{"compound": "mercury selenide", "space_group": "P6422", "method": "GGA-PBE", "formation energy [eV per atom]": -0.1, "experimental value": "HgSe (α, F-43m): formation enthalpy = -57 kJ/mol (298.15 K, third-law evaluation, uncertainty 20, torsion-effusion vapour pressure)"}